Relaxed structures from a DFT study of Bi on Se's site in Ge4Se3S (P-1)

They can include metastable forms and reference structures, such as a clean host or a free molecule. Learned potentials proposed many of the starting structures, and made any amorphous part.

A periodic cell (BiGe32S8Se23, charge +1), relaxed in HSE06:
64
Lattice="-11.7588 0.0165 -0.0215 3.5389 -2.9523 -10.8487 -3.7098 -11.5476 0.0072" pbc="T T T"
Ge -0.25 -13.257 -10.045
Ge -9.29 -10.553 -9.466
Ge -3.471 -10.557 -9.492
Ge -1.085 -7.692 -9.523
Ge -6.937 -7.592 -9.482
Ge 1.323 -4.856 -9.477
Se -2.639 -13.827 -9.418
Ge -5.921 -13.442 -9.427
Se -0.119 -10.799 -9.411
Ge -4.518 -4.763 -9.335
Se -5.971 -10.917 -9.182
Se -3.574 -8.051 -9.192
Se -9.424 -8.029 -9.233
Se -1.175 -5.162 -9.197
Se -7.024 -5.063 -9.092
Se -8.42 -13.805 -9.037
Bi -7.656 -2.191 -7.301
S -2.946 -10.987 -7.117
S -8.869 -10.816 -7.063
S -10.039 -5.187 -7.106
Se -0.653 -8.102 -7.014
Se -6.518 -7.968 -6.998
S -4.031 -5.161 -6.999
Se -1.639 -2.221 -6.955
Ge -2.813 -13.359 -6.944
Ge -0.579 -10.661 -6.943
Ge -6.498 -10.481 -6.699
Ge -9.925 -7.582 -6.737
Ge -3.999 -7.567 -6.679
Ge -1.641 -4.784 -6.696
Ge -7.705 -4.876 -6.587
Ge -8.767 -13.158 -6.487
Ge -4.292 -9.776 -4.15
Ge -10.271 -9.714 -4.1
Ge -7.932 -6.935 -4.121
Ge -2.008 -6.939 -4.112
Ge -5.408 -3.959 -4.137
Ge -11.32 -3.938 -4.1
Ge -3.055 -1.174 -4.125
Ge -9.014 -1.129 -4.045
Se -5.4 -6.5 -3.856
Se -10.192 -12.259 -3.816
Se -4.228 -12.294 -3.798
S -7.892 -9.361 -3.794
Se -11.257 -6.479 -3.818
S -3.024 -3.577 -3.781
S -8.929 -3.543 -3.775
S -1.946 -9.358 -3.749
Se -4.95 -9.325 -1.689
Se -5.945 -3.594 -1.651
Se -10.777 -9.351 -1.593
Se -8.344 -6.451 -1.613
Se -2.472 -6.458 -1.636
Se -11.825 -3.572 -1.607
Se -9.396 -0.674 -1.573
Se -3.535 -0.689 -1.629
Ge -13.277 -9.688 -1.415
Ge -7.468 -9.706 -1.438
Ge -4.988 -6.785 -1.361
Ge -8.461 -3.919 -1.413
Ge -2.597 -3.925 -1.409
Ge -10.84 -6.814 -1.314
Ge -6.021 -1.078 -1.325
Ge -0.128 -1.068 -1.319

A periodic cell (BiGe32S8Se23, net moment 1 μB), relaxed in HSE06:
64
Lattice="-11.7588 0.0165 -0.0215 3.5389 -2.9523 -10.8487 -3.7098 -11.5476 0.0072" pbc="T T T"
Ge -11.893 -13.317 -9.812
Ge -5.88 -13.453 -9.48
Ge -3.436 -10.581 -9.464
Ge -9.294 -10.548 -9.457
Ge -1.088 -7.662 -9.529
Ge -6.944 -7.618 -9.514
Ge 1.31 -4.817 -9.476
Ge -4.547 -4.773 -9.381
Se -2.586 -13.815 -9.346
Se -0.096 -10.822 -9.343
Se -5.938 -10.919 -9.21
Se -3.572 -8.061 -9.21
Se -9.438 -8.026 -9.232
Se -1.197 -5.129 -9.224
Se -8.372 -13.804 -9.112
Se -7.058 -5.107 -9.135
S -2.94 -10.97 -7.093
S -8.829 -10.84 -7.07
S -10.037 -5.163 -7.109
Bi -7.689 -2.155 -7.073
Se -6.512 -7.993 -7.019
Se -0.669 -8.035 -7.029
S -4.058 -5.152 -7.034
Se -1.697 -2.241 -6.996
Ge -0.572 -10.61 -6.853
Ge -2.862 -13.365 -6.844
Ge -6.464 -10.506 -6.729
Ge -4.002 -7.558 -6.71
Ge -9.945 -7.545 -6.746
Ge -1.667 -4.784 -6.721
Ge -8.709 -13.208 -6.605
Ge -7.68 -4.88 -6.643
Ge -4.324 -9.753 -4.156
Ge -10.255 -9.72 -4.113
Ge -7.918 -6.942 -4.143
Ge -2.015 -6.95 -4.117
Ge -5.431 -3.951 -4.144
Ge -11.328 -3.937 -4.113
Ge -8.997 -1.151 -4.089
Ge -3.08 -1.169 -4.148
Se -10.186 -12.26 -3.805
Se -4.258 -12.275 -3.802
S -7.879 -9.366 -3.791
S -1.964 -9.36 -3.754
Se -11.265 -6.478 -3.822
Se -5.396 -6.489 -3.849
S -8.944 -3.558 -3.767
S -3.049 -3.575 -3.787
Se -4.912 -9.35 -1.682
Se -10.765 -9.355 -1.614
Se -8.346 -6.446 -1.63
Se -2.476 -6.448 -1.642
Se -11.841 -3.573 -1.623
Se -5.957 -3.593 -1.65
Se -9.43 -0.656 -1.598
Se -3.548 -0.683 -1.636
Ge -13.283 -9.675 -1.404
Ge -7.425 -9.701 -1.429
Ge -4.981 -6.825 -1.352
Ge -8.471 -3.918 -1.405
Ge -2.605 -3.916 -1.415
Ge -10.835 -6.828 -1.316
Ge -6.036 -1.07 -1.314
Ge -0.16 -1.054 -1.308

A periodic cell (BiGe32S8Se23, charge -1), relaxed in HSE06:
64
Lattice="-11.7588 0.0165 -0.0215 3.5389 -2.9523 -10.8487 -3.7098 -11.5476 0.0072" pbc="T T T"
Ge -11.778 -13.397 -9.647
Ge -5.841 -13.482 -9.524
Ge -9.303 -10.552 -9.452
Ge -3.41 -10.584 -9.459
Ge -1.084 -7.653 -9.534
Ge -6.949 -7.65 -9.545
Ge 1.314 -4.789 -9.466
Ge -4.553 -4.776 -9.432
Se -2.527 -13.806 -9.291
Se -0.073 -10.865 -9.278
Se -8.339 -13.799 -9.188
Se -5.914 -10.943 -9.244
Se -3.569 -8.053 -9.223
Se -9.445 -8.026 -9.243
Se -7.065 -5.143 -9.195
Se -1.204 -5.123 -9.233
S -2.943 -10.968 -7.094
S -8.801 -10.884 -7.088
S -10.018 -5.164 -7.111
S -4.086 -5.151 -7.069
Se -6.508 -8.015 -7.043
Se -0.672 -7.985 -7.038
Se -1.717 -2.234 -7.028
Bi -7.687 -2.134 -6.921
Ge -2.883 -13.373 -6.778
Ge -12.338 -10.551 -6.809
Ge -6.442 -10.534 -6.769
Ge -9.939 -7.537 -6.759
Ge -8.68 -13.275 -6.697
Ge -4.009 -7.554 -6.728
Ge -7.635 -4.88 -6.71
Ge -1.697 -4.765 -6.74
Ge -7.912 -6.933 -4.168
Ge -8.964 -1.186 -4.234
Ge -3.127 -1.139 -4.161
Ge -10.229 -9.737 -4.117
Ge -4.354 -9.746 -4.138
Ge -2.038 -6.943 -4.127
Ge -11.326 -3.948 -4.119
Ge -5.451 -3.94 -4.135
Se -10.175 -12.267 -3.786
Se -4.315 -12.261 -3.799
S -7.853 -9.353 -3.791
S -1.994 -9.335 -3.755
Se -11.283 -6.495 -3.833
Se -5.399 -6.483 -3.843
S -8.953 -3.581 -3.768
S -3.073 -3.548 -3.794
Se -4.902 -9.351 -1.662
Se -10.762 -9.356 -1.637
Se -8.352 -6.446 -1.647
Se -2.486 -6.439 -1.645
Se -11.861 -3.56 -1.647
Se -5.982 -3.58 -1.644
Se -9.463 -0.657 -1.635
Se -3.574 -0.671 -1.631
Ge -13.297 -9.698 -1.394
Ge -7.419 -9.693 -1.422
Ge -8.496 -3.918 -1.404
Ge -2.616 -3.907 -1.429
Ge -10.837 -6.836 -1.329
Ge -4.981 -6.833 -1.342
Ge -6.061 -1.049 -1.297
Ge -0.176 -1.03 -1.296

A periodic cell (BiGe32S8Se23, charge +3), relaxed in DD-RSH-CAM:
64
Lattice="-11.7588 0.0165 -0.0215 3.5389 -2.9523 -10.8487 -3.7098 -11.5476 0.0072" pbc="T T T"
Ge -0.395 -13.376 -10.386
Ge -7.021 -7.66 -9.575
Ge -5.969 -13.392 -9.461
Ge -1.137 -7.694 -9.496
Ge 1.279 -4.827 -9.505
Ge -9.268 -10.681 -9.352
Ge -3.448 -10.506 -9.384
Ge -4.545 -4.743 -9.364
Se -2.679 -13.822 -9.343
Se -9.504 -8.122 -9.253
Se -7.089 -5.094 -9.333
Se -5.964 -10.853 -9.19
Se -3.631 -7.99 -9.204
Se -1.214 -5.169 -9.216
Se -8.48 -13.768 -9.041
Se 0.016 -11.285 -8.862
S -9.986 -5.189 -7.131
Bi -11.429 -13.391 -7.011
S -8.739 -10.839 -6.974
Se -6.571 -7.872 -7.038
Se -0.685 -7.92 -6.96
S -4.107 -5.123 -6.999
Se -1.744 -2.2 -6.976
S -3.095 -10.874 -6.949
Ge -7.691 -4.77 -6.934
Ge -2.943 -13.293 -6.793
Ge -6.407 -10.392 -6.696
Ge -9.896 -7.603 -6.746
Ge -4.055 -7.509 -6.697
Ge -1.714 -4.76 -6.693
Ge -8.665 -13.166 -6.484
Ge -0.824 -10.33 -6.266
Ge -4.258 -9.87 -4.307
Ge -1.989 -6.916 -4.151
Ge -11.256 -3.97 -4.169
Ge -10.229 -9.726 -4.054
Ge -7.932 -6.904 -4.119
Ge -5.407 -3.965 -4.115
Ge -3.036 -1.222 -4.112
Ge -8.923 -1.152 -3.975
Se -4.159 -12.381 -3.9
S -1.891 -9.42 -3.886
S -7.87 -9.328 -3.784
Se -11.234 -6.508 -3.835
Se -5.4 -6.521 -3.835
S -8.859 -3.55 -3.814
S -3.001 -3.61 -3.794
Se -10.121 -12.267 -3.74
Se -4.926 -9.317 -1.7
Se -11.788 -3.619 -1.654
Se -10.77 -9.354 -1.552
Se -8.342 -6.469 -1.613
Se -2.447 -6.518 -1.629
Se -5.9 -3.637 -1.599
Se -3.466 -0.718 -1.603
Ge -13.25 -9.718 -1.481
Se -9.363 -0.695 -1.515
Ge -7.459 -9.723 -1.415
Ge -2.568 -3.967 -1.415
Ge -8.433 -3.936 -1.422
Ge -0.097 -1.135 -1.402
Ge -10.852 -6.791 -1.313
Ge -4.965 -6.755 -1.347
Ge -5.956 -1.12 -1.236

A periodic cell (BiGe32S8Se23, charge +2, net moment 1 μB), relaxed in DD-RSH-CAM:
64
Lattice="-11.7588 0.0165 -0.0215 3.5389 -2.9523 -10.8487 -3.7098 -11.5476 0.0072" pbc="T T T"
Ge -0.35 -13.365 -10.34
Ge -7.01 -7.662 -9.585
Ge -5.868 -13.423 -9.501
Ge -1.113 -7.698 -9.471
Ge 1.292 -4.818 -9.49
Ge -9.254 -10.67 -9.386
Ge -4.535 -4.767 -9.407
Se -2.61 -13.823 -9.267
Ge -3.372 -10.54 -9.348
Se -7.085 -5.108 -9.32
Se -5.885 -10.883 -9.219
Se -9.496 -8.117 -9.242
Se -3.601 -8.02 -9.193
Se -1.204 -5.17 -9.207
Se -8.394 -13.777 -9.146
Se 0.045 -11.265 -8.852
Se -6.552 -7.907 -7.06
S -9.985 -5.189 -7.124
Bi -11.375 -13.4 -7.002
S -8.695 -10.882 -7.024
S -4.116 -5.122 -7.031
Se -1.75 -2.207 -6.997
S -3.056 -10.9 -6.92
Se -0.676 -7.925 -6.943
Ge -7.683 -4.746 -6.922
Ge -2.925 -13.324 -6.684
Ge -6.369 -10.431 -6.737
Ge -9.891 -7.594 -6.739
Ge -4.051 -7.508 -6.702
Ge -1.726 -4.754 -6.696
Ge -8.601 -13.237 -6.63
Ge -0.798 -10.347 -6.221
Ge -4.291 -9.848 -4.277
Ge -11.287 -3.959 -4.167
Ge -10.231 -9.729 -4.069
Ge -7.937 -6.907 -4.139
Ge -2.014 -6.902 -4.14
Ge -5.433 -3.96 -4.124
Ge -3.093 -1.197 -4.122
Ge -8.99 -1.118 -4.003
Se -4.234 -12.349 -3.851
S -1.927 -9.384 -3.851
Se -10.173 -12.269 -3.764
S -7.87 -9.329 -3.78
Se -11.257 -6.498 -3.821
Se -5.411 -6.517 -3.83
S -3.04 -3.593 -3.781
S -8.906 -3.524 -3.811
Se -4.931 -9.319 -1.675
Se -11.83 -3.614 -1.659
Se -10.758 -9.355 -1.578
Se -8.35 -6.454 -1.636
Se -2.472 -6.498 -1.619
Se -5.939 -3.621 -1.613
Se -3.519 -0.696 -1.609
Ge -13.248 -9.708 -1.455
Se -9.402 -0.688 -1.525
Ge -7.472 -9.712 -1.403
Ge -2.604 -3.951 -1.406
Ge -8.464 -3.923 -1.423
Ge -0.138 -1.13 -1.361
Ge -10.846 -6.802 -1.301
Ge -4.987 -6.758 -1.338
Ge -6.008 -1.102 -1.261

A periodic cell (BiGe32S8Se23, charge +1), relaxed in DD-RSH-CAM:
64
Lattice="-11.7588 0.0165 -0.0215 3.5389 -2.9523 -10.8487 -3.7098 -11.5476 0.0072" pbc="T T T"
Ge -0.249 -13.259 -10.06
Ge -9.289 -10.557 -9.47
Ge -3.468 -10.561 -9.495
Ge -1.086 -7.692 -9.533
Ge -6.936 -7.593 -9.493
Ge 1.325 -4.858 -9.481
Se -2.644 -13.828 -9.418
Ge -5.919 -13.445 -9.438
Se -0.121 -10.796 -9.411
Ge -4.515 -4.764 -9.338
Se -5.972 -10.918 -9.181
Se -3.577 -8.052 -9.188
Se -9.426 -8.03 -9.232
Se -1.178 -5.16 -9.198
Se -7.024 -5.064 -9.094
Se -8.418 -13.804 -9.038
Bi -7.669 -2.183 -7.295
S -2.945 -10.987 -7.111
S -8.869 -10.816 -7.059
S -10.04 -5.186 -7.102
Se -0.657 -8.095 -7.014
Se -6.52 -7.965 -6.998
S -4.033 -5.159 -6.994
Se -1.647 -2.218 -6.955
Ge -2.815 -13.361 -6.934
Ge -0.577 -10.66 -6.933
Ge -6.499 -10.481 -6.689
Ge -9.928 -7.58 -6.727
Ge -3.998 -7.565 -6.666
Ge -1.642 -4.783 -6.686
Ge -7.704 -4.877 -6.579
Ge -8.769 -13.159 -6.477
Ge -4.29 -9.776 -4.163
Ge -10.272 -9.714 -4.109
Ge -7.933 -6.938 -4.133
Ge -2.007 -6.94 -4.124
Ge -5.407 -3.958 -4.147
Ge -11.321 -3.937 -4.108
Ge -3.054 -1.176 -4.137
Ge -9.016 -1.13 -4.055
Se -5.399 -6.502 -3.855
Se -10.19 -12.262 -3.816
Se -4.222 -12.296 -3.799
S -7.893 -9.365 -3.797
S -1.944 -9.359 -3.754
Se -11.253 -6.481 -3.819
S -3.022 -3.579 -3.785
S -8.929 -3.544 -3.778
Se -4.951 -9.325 -1.693
Se -5.944 -3.595 -1.651
Se -10.776 -9.353 -1.59
Se -8.341 -6.45 -1.614
Se -2.469 -6.459 -1.639
Se -11.823 -3.573 -1.604
Se -9.391 -0.674 -1.571
Se -3.532 -0.69 -1.629
Ge -13.28 -9.686 -1.412
Ge -7.472 -9.704 -1.434
Ge -4.988 -6.783 -1.35
Ge -8.463 -3.915 -1.409
Ge -2.598 -3.922 -1.404
Ge -10.839 -6.813 -1.303
Ge -6.02 -1.076 -1.314
Ge -0.125 -1.066 -1.31

A periodic cell (BiGe32S8Se23, net moment 1 μB), relaxed in DD-RSH-CAM:
64
Lattice="-11.7588 0.0165 -0.0215 3.5389 -2.9523 -10.8487 -3.7098 -11.5476 0.0072" pbc="T T T"
Ge -11.892 -13.321 -9.832
Ge -5.878 -13.457 -9.49
Ge -9.293 -10.553 -9.46
Ge -3.432 -10.584 -9.468
Ge -1.087 -7.664 -9.54
Ge -6.944 -7.62 -9.525
Ge 1.314 -4.818 -9.48
Ge -4.543 -4.775 -9.384
Se -2.589 -13.813 -9.346
Se -0.098 -10.823 -9.344
Se -5.939 -10.92 -9.21
Se -3.574 -8.061 -9.207
Se -9.44 -8.027 -9.232
Se -1.198 -5.129 -9.226
Se -8.371 -13.802 -9.112
Se -7.057 -5.107 -9.136
S -2.939 -10.972 -7.089
S -8.828 -10.839 -7.066
S -10.04 -5.164 -7.104
Bi -7.703 -2.143 -7.072
Se -6.515 -7.989 -7.019
Se -0.674 -8.028 -7.029
S -4.061 -5.151 -7.029
Se -1.703 -2.238 -6.995
Ge -12.329 -10.591 -6.866
Ge -2.864 -13.366 -6.833
Ge -6.463 -10.505 -6.719
Ge -4.002 -7.556 -6.698
Ge -9.947 -7.546 -6.736
Ge -1.669 -4.783 -6.713
Ge -8.706 -13.208 -6.594
Ge -7.68 -4.884 -6.636
Ge -4.323 -9.754 -4.165
Ge -7.919 -6.944 -4.154
Ge -5.429 -3.951 -4.152
Ge -3.079 -1.169 -4.159
Ge -10.255 -9.72 -4.12
Ge -2.015 -6.95 -4.127
Ge -11.328 -3.937 -4.121
Ge -8.999 -1.151 -4.099
Se -10.183 -12.264 -3.804
Se -4.253 -12.278 -3.803
S -7.878 -9.369 -3.795
S -1.963 -9.36 -3.759
Se -11.261 -6.481 -3.824
Se -5.394 -6.492 -3.849
S -8.943 -3.56 -3.77
S -3.047 -3.575 -3.791
Se -4.913 -9.349 -1.684
Se -10.765 -9.355 -1.611
Se -8.343 -6.446 -1.63
Se -2.474 -6.448 -1.643
Se -11.84 -3.573 -1.62
Se -5.957 -3.593 -1.649
Se -9.427 -0.657 -1.595
Se -3.544 -0.684 -1.635
Ge -13.287 -9.673 -1.401
Ge -7.429 -9.699 -1.425
Ge -8.474 -3.915 -1.401
Ge -2.607 -3.913 -1.412
Ge -10.834 -6.826 -1.306
Ge -4.981 -6.823 -1.341
Ge -6.036 -1.067 -1.304
Ge -0.159 -1.052 -1.299

A periodic cell (BiGe32S8Se23, charge -1), relaxed in DD-RSH-CAM:
64
Lattice="-11.7588 0.0165 -0.0215 3.5389 -2.9523 -10.8487 -3.7098 -11.5476 0.0072" pbc="T T T"
Ge -11.785 -13.393 -9.674
Ge -6.949 -7.651 -9.557
Ge -5.841 -13.484 -9.535
Ge -9.3 -10.556 -9.455
Ge -3.406 -10.587 -9.463
Ge -1.085 -7.653 -9.545
Ge 1.316 -4.792 -9.471
Ge -4.55 -4.778 -9.436
Se -2.533 -13.806 -9.291
Se -0.076 -10.861 -9.28
Se -8.341 -13.798 -9.187
Se -5.915 -10.943 -9.246
Se -3.572 -8.054 -9.221
Se -9.448 -8.028 -9.242
Se -7.067 -5.142 -9.195
Se -1.206 -5.121 -9.233
S -2.945 -10.966 -7.089
S -8.799 -10.882 -7.081
S -10.02 -5.165 -7.106
S -4.088 -5.147 -7.064
Se -6.511 -8.01 -7.043
Se -0.677 -7.984 -7.038
Se -1.72 -2.231 -7.027
Bi -7.688 -2.132 -6.93
Ge -2.882 -13.37 -6.765
Ge -12.339 -10.553 -6.798
Ge -6.439 -10.532 -6.761
Ge -8.672 -13.272 -6.686
Ge -4.009 -7.552 -6.715
Ge -9.941 -7.538 -6.748
Ge -7.636 -4.888 -6.701
Ge -1.698 -4.766 -6.73
Ge -7.912 -6.935 -4.18
Ge -8.966 -1.187 -4.242
Ge -3.128 -1.139 -4.172
Ge -10.228 -9.737 -4.126
Ge -4.354 -9.747 -4.147
Ge -2.038 -6.945 -4.137
Ge -11.326 -3.948 -4.128
Ge -5.45 -3.94 -4.142
Se -10.173 -12.269 -3.784
Se -4.312 -12.264 -3.797
S -7.85 -9.355 -3.796
S -1.993 -9.336 -3.758
Se -11.28 -6.498 -3.834
Se -5.396 -6.486 -3.843
S -8.953 -3.582 -3.77
S -3.071 -3.549 -3.799
Se -4.901 -9.351 -1.661
Se -10.76 -9.358 -1.636
Se -8.349 -6.446 -1.648
Se -2.483 -6.439 -1.646
Se -11.86 -3.561 -1.645
Se -5.981 -3.58 -1.641
Se -9.46 -0.657 -1.634
Se -3.572 -0.671 -1.63
Ge -13.299 -9.695 -1.39
Ge -7.422 -9.691 -1.418
Ge -8.498 -3.915 -1.399
Ge -2.619 -3.904 -1.425
Ge -10.836 -6.836 -1.318
Ge -4.98 -6.831 -1.33
Ge -6.061 -1.047 -1.285
Ge -0.176 -1.029 -1.285
